Within transition-state theory on rev-vdW-DF2//r²SCAN+rVV10, bis(ethylcyclopentadienyl)ruthenium adsorbed on a full inhibitor layer of (dimethylamino)trimethylsilane (bound by SiMe3(NMe2) + H* → SiC3H9* + C2H7N; 2.8 per nm²) on amorphous SiO2 with 4.1 OH per nm² (1.45 nm² cell) (remark: not checked against measurements; one patch of a glass that a learned potential made; the slab has a lower form; with estimated vibrations) is found to have a log10(k_des/s⁻¹) for molecular desorption at 150 °C of 12.9.
the vanadium-on-hafnium defect in a suspended monolayer of 1T-HfSe2 was studied in HSE (remark: a carrier spreads over the cell; such sites, shapes and spins missed their lab check), where its shortest V–Se bond length, charge state 0 equals 2.62 Å and its net Bader charge of V in the 0 charge state equals 1.47 e.
Within GGA-PBEsol, polar o-ZrO2 with 3.12% of the cations replaced by Ca and 1.56% of the O sites left vacant as compensation (epitaxially strained to the (001) plane of the polar phase at 0% biaxial strain, in its own lowest-energy orientation, single Zr31CaO63 SQS) (remark: not checked against measurements) is found to have a film energy relative to the polar orthorhombic phase (Pca2_1) film of 0.0 meV per formula unit.
monoclinic (P21/c) Hf0.5Zr0.5O2 with Y on 12.5% of the cation sites and compensating vacancies on 3.12% of the O sites (stress-free, one quasi-random Hf14Zr14Y4O62 cell) was studied in HSE (remark: not checked against measurements), where its one third of the trace of the optical dielectric tensor equals 4.25.
An O atom (bonded to 1 In and 2 Ga; 2.72 Å from the defect) at interstitial H (charge -1; as H on metal; nearest metals Ga at 1.5 Å, Ga at 3.0 Å, In at 3.0 Å, Ga at 3.1 Å and Ga at 3.2 Å) in amorphous ternary oxide containing indium and gallium in a mole ratio of 3 to 1 was studied in r²SCAN (remark: not checked against measurements; a learned potential made the glass; usually not the lowest form at this charge; without the cell's charged background, about 0.2 eV higher per unit of positive charge; with the core hole its sign may differ), where its initial-state O 1s binding energy relative to the average for oxygen in the defect-free film equals 0.31 eV and its O 1s binding energy shift in the initial-state approximation, relative to the same atom without the defect equals -0.04 eV.
Within rev-vdW-DF2, the band of the Si-C stretch of CH2 bonded to C and Si (mixed with the skeletal bend at Si bonded to C, two Cl and Si; one mode per cell) at the reacting site after the step Si-H* + Si(nPr)Cl3 → Si-Si(nPr)Cl2* + HCl on 2×1-reconstructed (100) face of silicon with one hydrogen atom chemisorbed on every dimer atom (computational cell 1.2 nm² in area) (remark: not checked against measurements; the product may have lower forms) is found to have an IIR per cell (E ⊥ surface) of 6.9 km/mol.
Within scalar-relativistic Hartree-Fock, an isolated neutral Sn–Hf atom pair (lowest electronic state found, head-on collision, vs. center-of-mass energy) (remark: not checked against measurements; lacks spin-orbit coupling, which matters here) is found to have a r_min at 1 eV of 2.259 Å, a r_min at 3 eV of 2.139 Å, a r_min at 10 eV of 1.852 Å, a r_min at 30 eV of 1.561 Å and a r_min at 100 eV of 1.249 Å.
a polar orthorhombic Hf0.5Zr0.5O2(001) thin film (space group Pca2_1) with silicon-terminated CoSi2(001) top and bottom electrodes shorted together (monodomain ordered-alloy film 16 cation layers thick, fluorite-type CoSi2 strained into registry with it, atomically sharp interfaces, cubic fluorite taken as zero polarization) was studied in HSE06 band edges on the r²SCAN+rVV10 line-up (remark: this method missed its lab check; the electrode is strained by up to 5.1%), where its electron barrier Φe at the interface with negative bound polarization charge equals 1.97 eV, its electron barrier height for polarization directed toward the interface equals 1.93 eV, its hole Schottky barrier height with polarization pointing away from the interface equals 3.78 eV and its Φp (P pointing toward the interface) equals 3.81 eV.
Within r²SCAN+rVV10//rev-vdW-DF2, MoBr* on Mo(111) (remark: the same calculation in rev-vdW-DF2 missed its lab check) is found to have a reaction energy of formation from solid molybdenum, gaseous HBr and gaseous H2 of -2.40 eV.
Within r²SCAN, N on O's site in monoclinic HfO2 (P21/c) (on the O site with 3 Hf neighbours at a mean 2.08 Å, net spin 1 μB at charge 0 and 0 μB at charge -1, in a metastable form at charge -1) (remark: one charge is never the lowest (negative U); the host also self-traps holes; from an extrapolated curve; such barriers missed their lab check, and real ones can be far lower) is found to have a classical hole-capture energy barrier from the crossing of the configuration-coordinate curves, initial charge -1 of 0.04 eV.
Within PBEsol ΔSCF on r²SCAN geometries, Ta at the W position (Ta_W) in 2H-WSe2 (2H polytype, at the measured lattice, charge -1, atom: W with 6 Se at 2.52 to 2.53 Å, 3.3 Å from the defect) (remark: such values missed their lab check, which had only other elements) is found to have a W 4f XPS chemical shift relative to the defect-free host of -0.43 eV.
Within LAK on r²SCAN geometries, the TSD with Burgers vector 1c in In1 N1 (P6_3mc) (screw dislocation, b = [0001], line parallel to b, lowest-energy core configuration found, dipole cell with cores 20 Å apart) (remark: the same calculation in HSE06 missed its lab check; the cell has little or no gap, so it may not be converged) is found to have a HOMO position above bulk Ev, bulk bandgap 0.23 eV of 0.94 eV and an E_LUMO − E_VBM(bulk) (bulk Eg = 0.23 eV) of 1.06 eV.
oxygen-deficient Y-doped rutile TiO2 (2 Ti-site Y and 1 O vacancy in 8 f.u.) ((110) film with in-plane lattice fixed to IrO2, most favorable arrangement found, space group Cm, No. 8) was studied in r²SCAN+rVV10 (remark: not checked against measurements; the rutile cell is partly reconstructed; for one orientation of the dopants), where its average Ti bond length equals 1.906 Å, its d_min of Ti bonds equals 1.766 Å, its effective coordination number (ECN) of titanium equals 5, its largest titanium shift from the ideal position equals 0.59 Å, its average Y bond length equals 2.266 Å and its d_min of Y bonds equals 2.200 Å.
Within ωB97M-V//ωB97X-D3(BJ), the gas-phase dissociative ionization e⁻ + HfCp(OMe)3 → HfCp(OMe)2⁺ + OCH3 + 2 e⁻ (remark: not checked against measurements) is found to have a 0 K thermochemical threshold energy of 10.44 eV.
Within rev-vdW-DF2, Ni on Se's site in free-standing monolayer 1T-PtSe2 (remark: depends on the cell's size; not checked against measurements) is found to have a formation energy when neutral (from fcc Ni and solid Se) of 1.95 eV.
O vacancy near the amorphous HfO2/amorphous In3GaZn2O8 interface (3.9 Å from interface 2 in a-In3GaZn2O8, coordinated by 4 In) was studied in HSE (remark: one site in one model; shallow levels aren't counted; the defect moves or rebonds away from this site; a lower structure may be missing), where its charge state stable throughout the band gap of amorphous In3GaZn2O8 equals 2 e.
an antiparallel bilayer of ZrSe2 in AbC AcB stacking (under a vertical pressure of 4 GPa, sites lettered from the bottom, anions in capitals) was studied in r²SCAN+rVV10 (remark: not checked against measurements), where its energy of the valence band top at the Gamma point measured from the vacuum level above equals -5.927 eV, its layer-resolved VBM weight (layer 1, numbered bottom to top) equals 66 %, its layer-resolved VBM weight (layer 2, numbered bottom to top) equals 34 %, its CBM at M vs. vacuum (top surface) equals -5.127 eV, its share of the CBM partial charge density in layer 1 from the bottom equals 15 % and its share of the CBM partial charge density in layer 2 from the bottom equals 85 %.
an unsupported (-101) nanosheet comprising 8 cationic layers of m-ZrO2 (P21/c) (in-plane lattice: relaxed, reference area: as cut, surfaces: bare) was studied in PBEsol on r²SCAN+rVV10 geometries (remark: not checked against measurements), where its surface energy per unit area (mean of both faces) equals 1.30 J/m2, its E − E(bulk monoclinic P21/c) equals 358.6 meV per cation and its size of the vacuum-level shift from one face to the other equals 0.01 eV.
loss of F⁻ from gaseous RuF(NH2)⁻ to give Ru(NH2) was studied in ωB97M-V//ωB97X-D3(BJ) (remark: not checked against measurements), where its energy of dissociation at 0 K equals 3.21 eV.
An H atom (neighbours Zn at 1.79 Å (which has 4 O), In at 1.97 Å (4 O); nearest O at 2.63 and 2.71 Å) at interstitial H (charge -1; as H on metal; nearest metals Zn at 1.8 Å, In at 2.0 Å, Ga at 2.8 Å, Ga at 3.1 Å and In at 3.2 Å) in amorphous InGaZnO4 was studied in LAK on r²SCAN geometries (remark: such values missed their lab check, which had only other elements; a learned potential made the glass; usually not the lowest form at this charge), where its nuclear quadrupole coupling constant C_Q of ²H equals 0.055 MHz and its electric-field-gradient (EFG) asymmetry η equals 0.12.
the gas-phase dissociation Ir(C5Me5)(CO)2⁺ → Ir(C5Me5)(CO)⁺ + CO was studied in ωB97M-V//ωB97X-D3(BJ) (remark: not checked against measurements), where its energy of dissociation at 0 K equals 2.24 eV.
Within RPBE//r²SCAN+rVV10, a neutral S atom on N's site in H-covered GaN(0001)-2×2 with N adatoms (1.05 nm² cell) (remark: r2SCAN+rVV10 missed its lab check; includes a rearrangement of the surface; may include the trapping of the dopant's carrier; the polar slab has an unscreened field) is found to have a segregation energy from the sixth atomic layer to an adatom's place (negative if favourable) of -1.92 eV and a segregation energy, 6th atomic layer → 2nd atomic layer (negative = favourable) of -2.77 eV.
dissociative electron capture by ScCl2(NCO) in the gas phase giving ScCl2 + NCO⁻ was studied in CCSD(T)//ωB97X-D3(BJ) (remark: not checked against measurements), where its 0 K thermochemical threshold energy equals 2.03 eV.
the gas-phase dissociation BBr3(PMe3)⁻ (in loosely held pieces) → BBr2(PMe3) + Br⁻ was studied in ωB97M-V//ωB97X-D3(BJ) (remark: not checked against measurements), where its energy of dissociation at 0 K equals 1.06 eV.